Calculated properties

r²SCAN predicts that CaZrPt (#129) has a density of states at the Fermi level of 0.74 per eV per atom.